Calculated properties

gaseous Co(CO)2(NO)(NH3), name: amminedicarbonyl(nitrosyl)cobalt by binary-encounter-Bethe (BEB) theory on Hartree-Fock orbitals with an ωB97M-V threshold (remark: not checked against measurements; its ionization threshold is unsure; Hartree-Fock's electronic state may differ from DFT's; spin-contaminated) → 50 eV total electron ionisation (EI) cross-section 11.0 Å², 70 eV total electron ionisation (EI) cross-section 12.6 Å², 100 eV total electron ionisation (EI) cross-section 13.2 Å², 200 eV total electron ionisation (EI) cross-section 11.8 Å², 500 eV total electron ionisation (EI) cross-section 7.69 Å², 1000 eV total electron ionisation (EI) cross-section 4.88 Å²
gaseous Ru(allyl)(cod), name: (allyl)(1,5-cyclooctadiene)ruthenium by binary-encounter-Bethe (BEB) theory on Hartree-Fock orbitals with an ωB97M-V threshold (remark: not checked against measurements; Hartree-Fock's electronic state may differ from DFT's) → 50 eV total electron ionisation (EI) cross-section 31.0 Å², 70 eV total electron ionisation (EI) cross-section 32.7 Å², 100 eV total electron ionisation (EI) cross-section 31.8 Å², 200 eV total electron ionisation (EI) cross-section 25.3 Å², 500 eV total electron ionisation (EI) cross-section 14.9 Å², 1000 eV total electron ionisation (EI) cross-section 9.01 Å²
gaseous Ga(NH3), name: amminegallium by binary-encounter-Bethe (BEB) theory on Hartree-Fock orbitals with an ωB97M-V threshold (remark: not checked against measurements) → 50 eV total electron ionisation (EI) cross-section 8.04 Å², 70 eV total electron ionisation (EI) cross-section 7.89 Å², 100 eV total electron ionisation (EI) cross-section 7.30 Å², 200 eV total electron ionisation (EI) cross-section 5.60 Å², 500 eV total electron ionisation (EI) cross-section 3.36 Å², 1000 eV total electron ionisation (EI) cross-section 2.10 Å²
gaseous RhCp(NMe3), name: (cyclopentadienyl)(trimethylamine)rhodium by binary-encounter-Bethe (BEB) theory on Hartree-Fock orbitals with an ωB97M-V threshold (remark: not checked against measurements; Hartree-Fock's electronic state may differ from DFT's) → 50 eV total electron ionisation (EI) cross-section 26.8 Å², 70 eV total electron ionisation (EI) cross-section 28.3 Å², 100 eV total electron ionisation (EI) cross-section 27.6 Å², 200 eV total electron ionisation (EI) cross-section 22.1 Å², 500 eV total electron ionisation (EI) cross-section 13.1 Å², 1000 eV total electron ionisation (EI) cross-section 7.94 Å²
gaseous Ta(OEt)4, name: tetraethoxotantalum by binary-encounter-Bethe (BEB) theory on Hartree-Fock orbitals with an ωB97M-V threshold (remark: not checked against measurements; Hartree-Fock's electronic state may differ from DFT's) → 50 eV total electron ionisation (EI) cross-section 28.4 Å², 70 eV total electron ionisation (EI) cross-section 31.0 Å², 100 eV total electron ionisation (EI) cross-section 30.9 Å², 200 eV total electron ionisation (EI) cross-section 25.3 Å², 500 eV total electron ionisation (EI) cross-section 15.2 Å², 1000 eV total electron ionisation (EI) cross-section 9.31 Å²
gaseous GaH(AsH3), name: (arsine)hydridogallium by binary-encounter-Bethe (BEB) theory on Hartree-Fock orbitals with an ωB97M-V threshold (remark: not checked against measurements) → 50 eV total electron ionisation (EI) cross-section 9.46 Å², 70 eV total electron ionisation (EI) cross-section 9.38 Å², 100 eV total electron ionisation (EI) cross-section 8.67 Å², 200 eV total electron ionisation (EI) cross-section 6.51 Å², 500 eV total electron ionisation (EI) cross-section 3.80 Å², 1000 eV total electron ionisation (EI) cross-section 2.34 Å²
gaseous Sr(allyl), name: (allyl)strontium by binary-encounter-Bethe (BEB) theory on Hartree-Fock orbitals with an ωB97M-V threshold (remark: not checked against measurements) → 50 eV total electron ionisation (EI) cross-section 13.4 Å², 70 eV total electron ionisation (EI) cross-section 13.0 Å², 100 eV total electron ionisation (EI) cross-section 11.8 Å², 200 eV total electron ionisation (EI) cross-section 8.62 Å², 500 eV total electron ionisation (EI) cross-section 4.78 Å², 1000 eV total electron ionisation (EI) cross-section 2.84 Å²
gaseous GaH(OH2), name: aquahydridogallium by binary-encounter-Bethe (BEB) theory on Hartree-Fock orbitals with an ωB97M-V threshold (remark: not checked against measurements) → 50 eV total electron ionisation (EI) cross-section 6.41 Å², 70 eV total electron ionisation (EI) cross-section 6.56 Å², 100 eV total electron ionisation (EI) cross-section 6.29 Å², 200 eV total electron ionisation (EI) cross-section 5.05 Å², 500 eV total electron ionisation (EI) cross-section 3.14 Å², 1000 eV total electron ionisation (EI) cross-section 1.99 Å²
gaseous SbS, name: antimony monosulfide by binary-encounter-Bethe (BEB) theory on Hartree-Fock orbitals with an ωB97M-V threshold (remark: not checked against measurements) → 50 eV total electron ionisation (EI) cross-section 8.79 Å², 70 eV total electron ionisation (EI) cross-section 8.53 Å², 100 eV total electron ionisation (EI) cross-section 7.71 Å², 200 eV total electron ionisation (EI) cross-section 5.51 Å², 500 eV total electron ionisation (EI) cross-section 2.99 Å², 1000 eV total electron ionisation (EI) cross-section 1.75 Å²
gaseous HfEtCl, name: chloro(ethyl)hafnium by binary-encounter-Bethe (BEB) theory on Hartree-Fock orbitals with an ωB97M-V threshold (remark: not checked against measurements; Hartree-Fock's electronic state may differ from DFT's; the spin-orbit correction may lower a closed shell slightly too much) → 50 eV total electron ionisation (EI) cross-section 13.6 Å², 70 eV total electron ionisation (EI) cross-section 13.9 Å², 100 eV total electron ionisation (EI) cross-section 13.2 Å², 200 eV total electron ionisation (EI) cross-section 10.1 Å², 500 eV total electron ionisation (EI) cross-section 5.80 Å², 1000 eV total electron ionisation (EI) cross-section 3.49 Å²
gaseous SiMe2(NEt2), name: (diethylamido)dimethylsilicon by binary-encounter-Bethe (BEB) theory on Hartree-Fock orbitals with an ωB97M-V threshold (remark: not checked against measurements) → 50 eV total electron ionisation (EI) cross-section 20.9 Å², 70 eV total electron ionisation (EI) cross-section 22.1 Å², 100 eV total electron ionisation (EI) cross-section 21.4 Å², 200 eV total electron ionisation (EI) cross-section 16.8 Å², 500 eV total electron ionisation (EI) cross-section 9.73 Å², 1000 eV total electron ionisation (EI) cross-section 5.87 Å²
gaseous TaFCl2, name: dichlorofluorotantalum by binary-encounter-Bethe (BEB) theory on Hartree-Fock orbitals with an ωB97M-V threshold (remark: not checked against measurements; Hartree-Fock's electronic state may differ from DFT's; a ground state's spin is unsure; spin-contaminated) → 50 eV total electron ionisation (EI) cross-section 10.7 Å², 70 eV total electron ionisation (EI) cross-section 11.3 Å², 100 eV total electron ionisation (EI) cross-section 11.0 Å², 200 eV total electron ionisation (EI) cross-section 8.84 Å², 500 eV total electron ionisation (EI) cross-section 5.25 Å², 1000 eV total electron ionisation (EI) cross-section 3.20 Å²
gaseous NbMe, name: methylniobium by binary-encounter-Bethe (BEB) theory on Hartree-Fock orbitals with an ωB97M-V threshold (remark: not checked against measurements; Hartree-Fock's electronic state may differ from DFT's) → 50 eV total electron ionisation (EI) cross-section 9.68 Å², 70 eV total electron ionisation (EI) cross-section 9.69 Å², 100 eV total electron ionisation (EI) cross-section 9.08 Å², 200 eV total electron ionisation (EI) cross-section 6.91 Å², 500 eV total electron ionisation (EI) cross-section 3.95 Å², 1000 eV total electron ionisation (EI) cross-section 2.37 Å²
gaseous HfCp(NH2)2, name: diamido(cyclopentadienyl)hafnium by binary-encounter-Bethe (BEB) theory on Hartree-Fock orbitals with an ωB97M-V threshold (remark: not checked against measurements; Hartree-Fock's electronic state may differ from DFT's) → 50 eV total electron ionisation (EI) cross-section 20.1 Å², 70 eV total electron ionisation (EI) cross-section 21.0 Å², 100 eV total electron ionisation (EI) cross-section 20.3 Å², 200 eV total electron ionisation (EI) cross-section 16.0 Å², 500 eV total electron ionisation (EI) cross-section 9.38 Å², 1000 eV total electron ionisation (EI) cross-section 5.68 Å²
gaseous Au(PMe3), name: (trimethylphosphine)gold by binary-encounter-Bethe (BEB) theory on Hartree-Fock orbitals with an ωB97M-V threshold (remark: not checked against measurements; Hartree-Fock's electronic state may differ from DFT's) → 50 eV total electron ionisation (EI) cross-section 17.7 Å², 70 eV total electron ionisation (EI) cross-section 18.4 Å², 100 eV total electron ionisation (EI) cross-section 17.8 Å², 200 eV total electron ionisation (EI) cross-section 14.0 Å², 500 eV total electron ionisation (EI) cross-section 8.25 Å², 1000 eV total electron ionisation (EI) cross-section 5.00 Å²
gaseous GaMe(NMe3), name: methyl(trimethylamine)gallium by binary-encounter-Bethe (BEB) theory on Hartree-Fock orbitals with an ωB97M-V threshold (remark: not checked against measurements) → 50 eV total electron ionisation (EI) cross-section 16.4 Å², 70 eV total electron ionisation (EI) cross-section 17.2 Å², 100 eV total electron ionisation (EI) cross-section 16.6 Å², 200 eV total electron ionisation (EI) cross-section 13.2 Å², 500 eV total electron ionisation (EI) cross-section 7.88 Å², 1000 eV total electron ionisation (EI) cross-section 4.85 Å²
gaseous Hf(OMe)2, name: dimethoxohafnium by binary-encounter-Bethe (BEB) theory on Hartree-Fock orbitals with an ωB97M-V threshold (remark: not checked against measurements; Hartree-Fock's electronic state may differ from DFT's) → 50 eV total electron ionisation (EI) cross-section 13.0 Å², 70 eV total electron ionisation (EI) cross-section 13.6 Å², 100 eV total electron ionisation (EI) cross-section 13.2 Å², 200 eV total electron ionisation (EI) cross-section 10.6 Å², 500 eV total electron ionisation (EI) cross-section 6.31 Å², 1000 eV total electron ionisation (EI) cross-section 3.85 Å²
gaseous IrCp(CO)2, name: dicarbonyl(cyclopentadienyl)iridium by binary-encounter-Bethe (BEB) theory on Hartree-Fock orbitals with an ωB97M-V threshold (remark: not checked against measurements; Hartree-Fock's electronic state may differ from DFT's) → 50 eV total electron ionisation (EI) cross-section 18.9 Å², 70 eV total electron ionisation (EI) cross-section 20.5 Å², 100 eV total electron ionisation (EI) cross-section 20.4 Å², 200 eV total electron ionisation (EI) cross-section 16.7 Å², 500 eV total electron ionisation (EI) cross-section 10.1 Å², 1000 eV total electron ionisation (EI) cross-section 6.21 Å²
gaseous MeCp, name: methylcyclopentadienyl radical by binary-encounter-Bethe (BEB) theory on Hartree-Fock orbitals with an ωB97M-V threshold (remark: not checked against measurements; its ionization threshold is unsure) → 50 eV total electron ionisation (EI) cross-section 12.7 Å², 70 eV total electron ionisation (EI) cross-section 13.4 Å², 100 eV total electron ionisation (EI) cross-section 13.0 Å², 200 eV total electron ionisation (EI) cross-section 10.3 Å², 500 eV total electron ionisation (EI) cross-section 6.02 Å², 1000 eV total electron ionisation (EI) cross-section 3.65 Å²
gaseous Ir(Me-amd), name: (N,N'-dimethylacetamidinato)iridium by binary-encounter-Bethe (BEB) theory on Hartree-Fock orbitals with an ωB97M-V threshold (remark: not checked against measurements; Hartree-Fock's electronic state may differ from DFT's) → 50 eV total electron ionisation (EI) cross-section 21.9 Å², 70 eV total electron ionisation (EI) cross-section 22.9 Å², 100 eV total electron ionisation (EI) cross-section 22.1 Å², 200 eV total electron ionisation (EI) cross-section 17.5 Å², 500 eV total electron ionisation (EI) cross-section 10.3 Å², 1000 eV total electron ionisation (EI) cross-section 6.26 Å²
gaseous AlMe(OH2), name: aqua(methyl)aluminium by binary-encounter-Bethe (BEB) theory on Hartree-Fock orbitals with an ωB97M-V threshold (remark: not checked against measurements) → 50 eV total electron ionisation (EI) cross-section 9.72 Å², 70 eV total electron ionisation (EI) cross-section 9.69 Å², 100 eV total electron ionisation (EI) cross-section 9.03 Å², 200 eV total electron ionisation (EI) cross-section 6.80 Å², 500 eV total electron ionisation (EI) cross-section 3.87 Å², 1000 eV total electron ionisation (EI) cross-section 2.32 Å²
gaseous IrCp(C2H4), name: (cyclopentadienyl)(ethylene)iridium by binary-encounter-Bethe (BEB) theory on Hartree-Fock orbitals with an ωB97M-V threshold (remark: not checked against measurements; Hartree-Fock's electronic state may differ from DFT's) → 50 eV total electron ionisation (EI) cross-section 21.4 Å², 70 eV total electron ionisation (EI) cross-section 22.5 Å², 100 eV total electron ionisation (EI) cross-section 21.8 Å², 200 eV total electron ionisation (EI) cross-section 17.3 Å², 500 eV total electron ionisation (EI) cross-section 10.2 Å², 1000 eV total electron ionisation (EI) cross-section 6.17 Å²
gaseous BH2(AsH3), name: (arsine)dihydridoboron by binary-encounter-Bethe (BEB) theory on Hartree-Fock orbitals with an ωB97M-V threshold (remark: not checked against measurements) → 50 eV total electron ionisation (EI) cross-section 8.19 Å², 70 eV total electron ionisation (EI) cross-section 8.18 Å², 100 eV total electron ionisation (EI) cross-section 7.57 Å², 200 eV total electron ionisation (EI) cross-section 5.57 Å², 500 eV total electron ionisation (EI) cross-section 3.08 Å², 1000 eV total electron ionisation (EI) cross-section 1.83 Å²
gaseous La(OH)2, name: dihydroxolanthanum by binary-encounter-Bethe (BEB) theory on Hartree-Fock orbitals with an ωB97M-V threshold (remark: not checked against measurements; Hartree-Fock's electronic state may differ from DFT's) → 50 eV total electron ionisation (EI) cross-section 9.59 Å², 70 eV total electron ionisation (EI) cross-section 9.81 Å², 100 eV total electron ionisation (EI) cross-section 9.41 Å², 200 eV total electron ionisation (EI) cross-section 7.45 Å², 500 eV total electron ionisation (EI) cross-section 4.41 Å², 1000 eV total electron ionisation (EI) cross-section 2.69 Å²
gaseous MoEtCl, name: chloro(ethyl)molybdenum by binary-encounter-Bethe (BEB) theory on Hartree-Fock orbitals with an ωB97M-V threshold (remark: not checked against measurements; Hartree-Fock's electronic state may differ from DFT's) → 50 eV total electron ionisation (EI) cross-section 13.5 Å², 70 eV total electron ionisation (EI) cross-section 14.1 Å², 100 eV total electron ionisation (EI) cross-section 13.6 Å², 200 eV total electron ionisation (EI) cross-section 10.6 Å², 500 eV total electron ionisation (EI) cross-section 6.20 Å², 1000 eV total electron ionisation (EI) cross-section 3.74 Å²
gaseous W(PF3), name: (trifluorophosphine)tungsten by binary-encounter-Bethe (BEB) theory on Hartree-Fock orbitals with an ωB97M-V threshold (remark: not checked against measurements; its ionization threshold is unsure; Hartree-Fock's electronic state may differ from DFT's; a ground state's spin is unsure) → 50 eV total electron ionisation (EI) cross-section 10.4 Å², 70 eV total electron ionisation (EI) cross-section 11.1 Å², 100 eV total electron ionisation (EI) cross-section 11.1 Å², 200 eV total electron ionisation (EI) cross-section 9.31 Å², 500 eV total electron ionisation (EI) cross-section 5.77 Å², 1000 eV total electron ionisation (EI) cross-section 3.59 Å²
gaseous AlMe(nPr), name: methyl(propyl)aluminium by binary-encounter-Bethe (BEB) theory on Hartree-Fock orbitals with an ωB97M-V threshold (remark: not checked against measurements) → 50 eV total electron ionisation (EI) cross-section 14.4 Å², 70 eV total electron ionisation (EI) cross-section 14.9 Å², 100 eV total electron ionisation (EI) cross-section 14.1 Å², 200 eV total electron ionisation (EI) cross-section 10.8 Å², 500 eV total electron ionisation (EI) cross-section 6.18 Å², 1000 eV total electron ionisation (EI) cross-section 3.71 Å²
gaseous Zr(OtBu)3, name: tris(tert-butoxo)zirconium by binary-encounter-Bethe (BEB) theory on Hartree-Fock orbitals with an ωB97M-V threshold (remark: not checked against measurements; Hartree-Fock's electronic state may differ from DFT's) → 50 eV total electron ionisation (EI) cross-section 36.8 Å², 70 eV total electron ionisation (EI) cross-section 39.7 Å², 100 eV total electron ionisation (EI) cross-section 39.2 Å², 200 eV total electron ionisation (EI) cross-section 31.6 Å², 500 eV total electron ionisation (EI) cross-section 18.8 Å², 1000 eV total electron ionisation (EI) cross-section 11.5 Å²
gaseous TaCl3(NEtMe), name: trichloro(ethylmethylamido)tantalum by binary-encounter-Bethe (BEB) theory on Hartree-Fock orbitals with an ωB97M-V threshold (remark: not checked against measurements; Hartree-Fock's electronic state may differ from DFT's) → 50 eV total electron ionisation (EI) cross-section 21.5 Å², 70 eV total electron ionisation (EI) cross-section 22.8 Å², 100 eV total electron ionisation (EI) cross-section 22.2 Å², 200 eV total electron ionisation (EI) cross-section 17.6 Å², 500 eV total electron ionisation (EI) cross-section 10.3 Å², 1000 eV total electron ionisation (EI) cross-section 6.21 Å²
gaseous MoO(NMe2), name: (dimethylamido)oxomolybdenum by binary-encounter-Bethe (BEB) theory on Hartree-Fock orbitals with an ωB97M-V threshold (remark: not checked against measurements; Hartree-Fock's electronic state may differ from DFT's) → 50 eV total electron ionisation (EI) cross-section 12.4 Å², 70 eV total electron ionisation (EI) cross-section 13.3 Å², 100 eV total electron ionisation (EI) cross-section 13.2 Å², 200 eV total electron ionisation (EI) cross-section 10.8 Å², 500 eV total electron ionisation (EI) cross-section 6.46 Å², 1000 eV total electron ionisation (EI) cross-section 3.95 Å²
gaseous AlH(SMe), name: hydrido(methanethiolato)aluminium by binary-encounter-Bethe (BEB) theory on Hartree-Fock orbitals with an ωB97M-V threshold (remark: not checked against measurements) → 50 eV total electron ionisation (EI) cross-section 10.6 Å², 70 eV total electron ionisation (EI) cross-section 10.6 Å², 100 eV total electron ionisation (EI) cross-section 9.79 Å², 200 eV total electron ionisation (EI) cross-section 7.23 Å², 500 eV total electron ionisation (EI) cross-section 4.02 Å², 1000 eV total electron ionisation (EI) cross-section 2.38 Å²
gaseous LuS, name: lutetium monosulfide by binary-encounter-Bethe (BEB) theory on Hartree-Fock orbitals with an ωB97M-V threshold (remark: not checked against measurements; Hartree-Fock's electronic state may differ from DFT's) → 50 eV total electron ionisation (EI) cross-section 10.2 Å², 70 eV total electron ionisation (EI) cross-section 10.0 Å², 100 eV total electron ionisation (EI) cross-section 9.23 Å², 200 eV total electron ionisation (EI) cross-section 7.02 Å², 500 eV total electron ionisation (EI) cross-section 4.24 Å², 1000 eV total electron ionisation (EI) cross-section 2.71 Å²